Calculated properties

## W(NtBu)2(NMe2)2 adsorbed on fluorinated wurtzite ZnO(10-10), with 11.9 F per nm², molecularly adsorbed at 0.50 per nm²
ωB97M-V//r2SCAN+rVV10 results
remark: not checked against measurements; the surface is metastable, as it has a lower form; a bond of the surface opens
adsorption energy (negative if bound): -2.41 eV

## Ti(CH3)2Cp2 adsorbed on Si-terminated C54-TiSi2(111) precovered with 13.2 H per nm², in-plane cell area 1.82 nm²
r2SCAN+rVV10//rev-vdW-DF2 results
remark: the same calculation in rev-vdW-DF2 missed its lab check on clean surfaces; the surface itself rearranges; the layer rearranges into a lower form than its reference; the layer has a lower arrangement that the search missed; the search may have missed a lower arrangement of the layer; may include a further rebuilding of the surface
adsorption energy (negative if bound): -0.65 eV
change in adsorption energy from the clean surface (positive if weaker): 0.05 eV

## Al(hfac)(CH3)2 adsorbed on Rh(100), hfac: hexafluoroacetylacetonate
optB88-vdW//rev-vdW-DF2 results
remark: the same calculation in rev-vdW-DF2 missed its lab check
adsorption energy (negative if bound): -2.67 eV
formation energy (against Al(s), CH4(g), H2O(g), HF(g) and H2(g)): 6.00 eV

## Ni(iPr-amd)2 adsorbed on Al/Ni-terminated NiAl(110) precovered with 12.2 Al per nm², 1.64 nm² cell, iPr-amd: N,N'-diisopropylacetamidinate
RPBE//rev-vdW-DF2 results
remark: the same calculation in rev-vdW-DF2 missed its lab check on clean surfaces; the surface itself rearranges
adsorption energy (negative if bound): -0.65 eV

## H2 on Al/Ir-terminated IrAl(110) in the presence of preadsorbed N(CH3)2 (2.9 × 10¹⁴ cm⁻²), in-plane cell area 1.02 nm²
rev-vdW-DF2 results
remark: this method missed its lab check on clean surfaces
adsorption energy (negative if bound): -0.08 eV

## CO on the clean zb-ZnS(110) surface, molecularly adsorbed at 0.82 per nm²
RPBE-D3//r2SCAN+rVV10 results
remark: the same calculation in r2SCAN+rVV10 missed its lab check
adsorption energy (negative if bound): -0.32 eV

## CH3OH adsorbed on Al-terminated D023-ZrAl3(110)
rev-vdW-DF2 results
remark: this method missed its lab check
adsorption energy (negative if bound): -0.79 eV
formation energy (against CH4(g), H2O(g) and H2(g)): 0.38 eV

## HI adsorbed on Si-terminated NiSi2(111) precovered with 15.6 Si per nm², 1.15 nm² cell
rev-vdW-DF2 results
remark: this method missed its lab check on clean surfaces; an adsorbed state may be short-lived
adsorption energy (negative if bound): -0.24 eV
change in adsorption energy from the clean surface (positive if weaker): 0.04 eV

## H2 on RuAl(100) with Al termination and an O precoverage of 22.3 per nm², in-plane cell area 1.07 nm²
rev-vdW-DF2 results
remark: this method missed its lab check on clean surfaces; the surface itself rearranges; may include a further rebuilding of the surface
adsorption energy (negative if bound): -0.06 eV
change in adsorption energy from the clean surface (positive if weaker): -0.01 eV

## adsorbed SiH4 on tetragonal MoSi2(112) (Si termination, 8.1 Cl/nm² preadsorbed), in-plane cell area 1.24 nm²
optB88-vdW//rev-vdW-DF2 results
remark: the same calculation in rev-vdW-DF2 missed its lab check on clean surfaces; the surface itself rearranges; the layer has a lower arrangement that the search missed; may include a further rebuilding of the surface
adsorption energy (negative if bound): -0.33 eV
change in adsorption energy from the clean surface (positive if weaker): -0.06 eV

## H2 adsorbed on Si-terminated IrSi(011) (axes b < a < c) carrying 12.7 preadsorbed F per nm², in-plane cell area 1.57 nm²
RPBE//rev-vdW-DF2 results
remark: the same calculation in rev-vdW-DF2 missed its lab check on clean surfaces; the surface itself rearranges; the layer rearranges into a lower form than its reference; an adsorbed state may be short-lived; the layer has a lower arrangement that the search missed; the search may have missed a lower arrangement of the layer; may include a further rebuilding of the surface; the layer is metastable
adsorption energy (negative if bound): 0.00 eV
change in adsorption energy from the clean surface (positive if weaker): -0.02 eV

## SiH3CH3 on Ni/Si-terminated NiSi(111) in the presence of preadsorbed PF3 (2.6 × 10¹⁴ cm⁻²), in-plane cell area 1.16 nm²
rev-vdW-DF2 results
remark: this method missed its lab check on clean surfaces
adsorption energy (negative if bound): -0.39 eV
change in adsorption energy from the clean surface (positive if weaker): -0.01 eV

## I-precovered Mo(110) (6.2 I per nm²) with adsorbed H2O, in-plane cell area 1.12 nm²
RPBE//rev-vdW-DF2 results
remark: the same calculation in rev-vdW-DF2 missed its lab check on clean surfaces
adsorption energy (negative if bound): 0.07 eV
change in adsorption energy from the clean surface (positive if weaker): 0.36 eV

## ZrCl4/H:4H-SiC(000-1), with each top-layer C bonded to a single H, molecularly adsorbed at 1.02 per nm²
HSE06-D3//r2SCAN+rVV10 results
remark: not checked against measurements
adsorption energy (negative if bound): -0.62 eV

## adsorbed SF6 on the clean p(2×2)-reconstructed Si0.5Ge0.5(100) surface with buckled dimers, molecularly adsorbed at 0.82 per nm²
RPBE-D3//r2SCAN+rVV10 results
remark: the same calculation in r2SCAN+rVV10 missed its lab check; one random arrangement of the alloy; at best metastable, as a reacted form is lower in r2SCAN+rVV10
adsorption energy (negative if bound): -0.21 eV

## EtSH adsorbed on fluorinated monoclinic ZrO2(001), with 7.5 bridging F per nm², molecularly adsorbed at 0.93 per nm²
r2SCAN+rVV10 results
remark: not checked against measurements
adsorption energy (negative if bound): -1.13 eV